Simulation summary

the reaction CH3CH2CH* → CH3CH2C* + H* on Si-terminated TaSi2(10-12) / harmonic transition-state theory on rev-vdW-DF2 (remark: this method missed its lab check on barriers) / base-10 logarithm of the forward reaction rate constant in s⁻¹ at 200 °C: 9.8 / base-10 logarithm of the forward reaction rate constant in s⁻¹ at 300 °C: 10.4 / base-10 logarithm of the forward reaction rate constant in s⁻¹ at 400 °C: 10.8 / lg(k_rev/s⁻¹) at 300 °C, site-normalised, unit coverages: 7.4
Mn_Hf defect in a free-standing 1T-HfSe2 monolayer / rev-vdW-DF2 (remark: a lower bound, as the guest's own compounds aren't counted; not checked against measurements) / neutral defect formation energy under Hf-rich conditions, with μ_Mn referenced to α-Mn: 3.13 eV / neutral defect formation energy under Se-rich conditions, with μ_Mn referenced to α-Mn: -0.69 eV
bare Ru(0001), full inhibitor layer of (dimethylamino)trimethylsilane (bound by SiMe3(NMe2) → SiC5H14N* + ½ H2), 1.57 nm² cell, 1.9 molecules per nm² / r²SCAN+rVV10 (remark: this method missed its lab check on layers' densities and losses) / mean ΔEr per molecule: -1.43 eV / reaction energy for refilling the vacancy left by the most weakly bound molecule: -1.24 eV
Ge, Si substitutional complexed with a N substitutional, at the experimental lattice parameters, charge state +1, C_3v symmetry / RPBE / length of the N–Si bond at the defect center in a supercell of 64 lattice sites with single-k-point sampling: 1.912 Å
C at the Σ3 (111)[1-10] symmetric tilt grain boundary of bcc Mo, solute coverage of one atom per 0.69 nm² / DFT-PBEsol (remark: the same calculation in r2SCAN missed its lab check) / impurity segregation energy at the preferred site with respect to an interstitial position in bulk Mo (negative = exothermic): -2.40 eV
gas-phase dissociation GeMe3(SMe) → GeMe3 + SMe / PBE0-D3(BJ)//ωB97X-D3(BJ) (remark: not checked against measurements) / ΔE_diss(0 K): 3.32 eV
clean (111) surface of platinum, reaction Hf(NMe2)4 → Hf(NMe2)3* + NMe2* (Hf(NMe2)4 = tetrakis(dimethylamido)hafnium) at a full inhibitor layer of trimethoxy(propyl)silane (bound by Si(nPr)(OMe)3 → SiC6H15O3* + ½ H2; 1.8 per nm²), 1.67 nm² periodic slab, gas held at 10 Pa / transition-state theory on optB88-vdW//r²SCAN+rVV10 (remark: not checked against measurements; an unconfirmed saddle; the product can fall back, so it assumes a further step that takes 1 s; with estimated vibrations) / log10 of the net rate per site in s⁻¹ at 150 °C, ignoring competing reactions: -11.3 / log10 of the net rate per site in s⁻¹ at 250 °C, ignoring competing reactions: -12.6 / log10 of the net rate per site in s⁻¹ at 350 °C, ignoring competing reactions: -13.5
a-Si3N4 with 4.3 NH2/nm² and 4.3 NH/nm², reaction [C5H7O2]* + HfCp(OMe)3 → OMe* + [C5H7O2]Hf(C5H5)(OMe)2 (HfCp(OMe)3 = (cyclopentadienyl)trimethoxohafnium) at a full inhibitor layer of acetylacetone (enol) (bound by Hacac + NH2* → C5H7O2* + NH3; 3.4 per nm²), 1.16 nm² periodic slab, gas held at 10 Pa / transition-state theory on r²SCAN+rVV10 (remark: not checked against measurements; from a constrained structure, not a true saddle; its edge-sharing tetrahedra may be unusually reactive; one patch of a glass that a learned potential made; the final products' energy is unknown; the slab has a lower form; with estimated vibrations) / log10 of the net rate per site in s⁻¹ at 150 °C, ignoring competing reactions: -46.6 / log10 of the net rate per site in s⁻¹ at 250 °C, ignoring competing reactions: -38.7 / log10 of the net rate per site in s⁻¹ at 350 °C, ignoring competing reactions: -33.4
gaseous InCl2(NEt2), name: dichloro(diethylamido)indium / r²SCAN-D4//ωB97X-D3(BJ) (remark: not checked against measurements; the ion is at best metastable) / first adiabatic ionization energy: 7.52 eV
gas-phase reaction e + Co(CO) → CO⁺ + Co + 2e / ωB97M-V//ωB97X-D3(BJ) (remark: not checked against measurements; spin-contaminated) / reaction threshold energy from thermochemistry at 0 K: 15.21 eV
high-temperature V3O5 [C2/c] / RPBE//rev-vdW-DF2 (remark: not checked against measurements; open d shells are described poorly without a U) / ΔfH at T = 298 K, harmonic, referenced to V(s) + O2(g) at p(O2) = 1 bar: -2.146 eV atom⁻¹
free-standing (-111) slab of monoclinic (P21/c) HfO2 with 6 cation layers, 2 substitutional Al (Hf site, second cation layer) and 1 V_O per 44 Å² supercell, clean slab / r²SCAN+rVV10 (remark: not checked against measurements) / site-averaged aluminum effective coordination number: 5.5 / average bond length around aluminum: 1.895 Å / average Bader effective charge of Al: 2.52 e / smallest aluminum–aluminum spacing: 3.15 Å / smallest separation between aluminum and a vacant oxygen site: 2.37 Å / avg. bond-vector change (far from dopants): 0.08 Å
a single Rh adatom on Si0.5Ge0.5(100)-(2×1), with one H on each dimer atom, including any reaction with the surface / DFT-PBEsol (remark: the same calculation in r2SCAN+rVV10 missed its lab check; an atom lies within the surface; it reacts with the surface, and a lower structure may well be missing) / single-atom adsorption strength relative to the gas-phase atom (higher = more strongly bound): 5.95 eV
SiTi [Pnma], H at a vacancy trap on the Si sublattice, H at a site neighboring 3 Ti / r²SCAN+rVV10 on rescaled r²SCAN geometries (remark: not checked against measurements) / ZPE-uncorrected E_bind(H_i–vacancy) with attraction taken as positive: 1.17 eV / Eb(H–vacancy) for interstitial H (positive = bound, incl. r²SCAN ZPE): 1.17 eV
c-BN, Si in an interstitial position, electrically neutral, 1x10^20 defects/cc / r²SCAN + T-matrix and Boltzmann transport (remark: this method missed its lab check) / lattice contribution to thermal conductivity at 300 K including boundary scattering with Lb = 20 nm: 47.5 W/(m·K) / lattice contribution to thermal conductivity at 300 K including boundary scattering with Lb = 100 nm: 96.1 W/(m·K) / lattice contribution to thermal conductivity at 300 K including boundary scattering with Lb = 1000 nm: 143 W/(m·K)
alpha-quartz O2Si [P3221], C replacing Si complexed with C replacing Si, defect charge +1, electron spin 1/2, point symmetry ~C1 / PBEsol on HSE06 geometries / spin population summed over all C atoms: 0.00 electrons / spin population summed over all O atoms: 1.00 electrons / spin population summed over all Si atoms: 0.00 electrons
C2H2 adsorbed on Si-terminated tetragonal MoSi2(112) / detailed balance with unit sticking on optB88-vdW//rev-vdW-DF2 (remark: the same calculation in rev-vdW-DF2 missed its lab check on binding energies) / log10(k_des/s⁻¹) at 200 °C: -5.8 / log10(k_des/s⁻¹) at 300 °C: -1.8 / log10(k_des/s⁻¹) at 400 °C: 1.1
gas-phase reaction SnF2(OH)2 → SnF2(OH) + OH / ωB97M(2)//PBE0-D3(BJ) (remark: not checked against measurements) / BDE at 298 K: 368.9 kJ/mol
second transition state in the aqueous cleavage of the Si-N bond of Si(OH)3-NHSiH3 (a cluster model of silicon nitride) by water (helped by H2PO4⁻), 3 further explicit waters, etchant at 1 mol/L, associative path; at this point: H transfer / ωB97M-V/SMD//B3LYP-D4 / Si-N WBO (bond to leaving group): 0.40 / intrinsic atomic orbital partial charge on the central silicon atom: 1.85 e / leaving N atom charge (IAO): -0.94 e
rearranged model of amorphous Al2O3 with OH termination in which fluorine replaces 0.9 OH groups per square nanometer, 1.11 nm² surface cell / r²SCAN+rVV10 (remark: from a provisional projection; one patch of a glass that a learned potential made) / mean F-Al ICOHP for added fluorine bonded to 1 Al: -7.36 eV / ICOBI bond index of the F–Al bonds, averaged over added F with Al coordination number 1: 0.59
extrinsic stacking fault on (1 1 1) with displacement vector 1/6[1 1 -2] on each of two planes in fcc Au / DFT (r2SCAN) (remark: not checked against measurements) / stacking fault energy: 0.033 J/m²
amorphous In-Ga-Zn oxide (In:Ga:Zn = 4:1:1), O atom (bonded to 3 In and 1 Zn; 2.93 Å from the defect) at interstitial H (charge -1; as H on metal; nearest metals In at 1.8 Å, In at 1.9 Å, Zn at 3.1 Å, In at 3.3 Å and Ga at 3.3 Å) / DFT (r2SCAN) (remark: not checked against measurements; a learned potential made the glass; usually not the lowest form at this charge; without the cell's charged background, about 0.2 eV higher per unit of positive charge; with the core hole its sign may differ) / initial-state O 1s core-level shift (CLS) from the mean O binding energy in the defect-free film: 0.17 eV / O 1s binding energy shift in the initial-state approximation, relative to the same atom without the defect: -0.10 eV
free-standing (011) slab of polar orthorhombic (Pca21) ZrO2 with 8 cation layers, polar axis [001], HF-covered surfaces (1 HF/38 Å² each) / r²SCAN+rVV10 (remark: not checked against measurements; it may have no barrier to the lower form; only metastable) / mean bond length of F bound to 1 cation (at the polarization's negative face): 1.91 Å / mean Bader charge of F bound to 1 cation (at the polarization's negative face): -0.69 e / average bond length d_avg of O coordinated to 2 metal atoms at the surface with negative polarization charge: 2.03 Å / average net Bader charge of O with 2 cation neighbors at the P− surface: -1.27 e / average bond length d_avg of O coordinated to 3 metal atoms at the surface with negative polarization charge: 2.10 Å / average net Bader charge of O with 3 cation neighbors at the P− surface: -1.30 e
sublimation 1/2 Li2(hmds)2(C4H10O)2(s) → LiC10H28NOSi2(g) (C4H10O has SMILES CCOCC), crystal of discrete molecules packed in P-4n2, 2 f.u. in the primitive cell / PBE0-D4//rev-vdW-DF2 (remark: the same calculation in rev-vdW-DF2 missed its lab check on differences between like compounds) / static sublimation energy without vibrational contributions: 147.0 kJ/mol / ΔH_subl at 298 K (est., static energy less 2RT): 142.0 kJ/mol
the product complex of the gas-phase ligand exchange HfF4 + TiCl4 → HfClF3 + TiCl3F, singlet / ωB97X-D3(BJ) / r(Hf–F) of the scissile bond: 2.20 Å / MBO of the Hf–F bond that breaks in the reaction: 0.31 / r(Ti–Cl) of the scissile bond: 4.52 Å / MBO of the Ti–Cl bond that breaks in the reaction: 0.00 / Hf-Cl bond distance (bond that forms during the reaction): 2.33 Å / MBO of the Hf–Cl bond that forms in the reaction: 1.12
amorphous In-Ga-O with In:Ga = 3:1, Ga atom (with a share of the trapped electrons; neighbours O at 1.84, 1.90 and 1.99 Å; nearest metal In at 2.82 Å; 1.6 Å from the defect) at an O vacancy holding one H (charge -1; as H on metal; the missing O was bonded to 4 In; nearest metals Ga at 1.6 Å, In at 2.2 Å, In at 2.3 Å, In at 2.6 Å and In at 3.7 Å) / HSE06 ΔSCF on r²SCAN geometries (remark: not checked against measurements; a learned potential made the glass; it may ionize in a larger cell; metals trap two of the electrons, and in HSE06 such forms are almost never as stable as charge +1; without the cell's charged background, about 0.2 eV higher per unit of positive charge) / Ga 2p core-level shift (CLS) from the mean Ga binding energy in the pristine film: -0.56 eV
electron-impact fragmentation of RhH(CO)2 gas into the cation Rh(CO)2⁺ and the atomic anion H⁻ / CCSD(T)//ωB97X-D3(BJ) (remark: not checked against measurements; a ground state's spin is unsure) / reaction threshold energy from thermochemistry at 0 K: 10.05 eV
fcc Cu(111) / 4 atomic planes of fcc Al(111) / fcc Cu(111) junction, layers given from bottom to top, coincidence supercell of 9:7:9 surface cells, strain ≤ 1%, close-packed directions rotated by 19° then 19° from one crystal to the next, both leads in the same orientation / PBEsol + Landauer transport (remark: the same calculation in r2SCAN missed its lab check on sharp joins of pure metals; an idealized interface) / Sharvin-corrected specific resistance: 0.183 fΩ m² / mean probability of electron backscattering at the interface: 16.9 % / Landauer conductance per unit cross-sectional area: 0.9228 ×10¹⁵ S/m²
amorphous 3:1:2 indium-gallium-zinc oxide, O atom (bonded to 4 In; 2.64 Å from the defect) at interstitial H (charge -1; as H on metal; nearest metals In at 1.8 Å, In at 2.0 Å, In at 2.8 Å, In at 3.0 Å and In at 3.4 Å) / LAK on r²SCAN geometries (remark: such values missed their lab check; a learned potential made the glass; usually not the lowest form at this charge; includes a lasting rearrangement of the glass) / ¹⁷O NMR quadrupolar coupling parameter C_Q: -1.00 MHz
electron-impact fragmentation of CrBr2 gas into the cation CrBr⁺ and the atomic anion Br⁻ / PBE0-D3(BJ)//ωB97X-D3(BJ) (remark: not checked against measurements) / reaction threshold energy from thermochemistry at 0 K: 8.16 eV
the gas-phase insertion Ta(CH3)3Cl2 + SiH2 → Ta(SiH2CH3)(CH3)2Cl2 / transition-state theory with Eckart tunneling on r²SCAN-D4//ωB97X-D3(BJ) (remark: the same calculation in ωB97M-V missed its lab check on rates; a lower saddle may exist; may be far slower at low pressure) / log10 of the high-pressure-limit rate constant (cm³ molecule⁻¹ s⁻¹) at 100 °C: -15.4 / log10 of the high-pressure-limit rate constant (cm³ molecule⁻¹ s⁻¹) at 200 °C: -14.9 / log10 of the high-pressure-limit rate constant (cm³ molecule⁻¹ s⁻¹) at 300 °C: -14.6 / log10 of the high-pressure-limit rate constant (cm³ molecule⁻¹ s⁻¹) at 400 °C: -14.3
loss of one I atom from adsorbed CH3I to the surface, forming CH3* and I*, on Si-terminated TiSi2 (C54) (111) / RPBE//rev-vdW-DF2 (remark: not checked against measurements) / reaction energy with each species adsorbed separately: -1.10 eV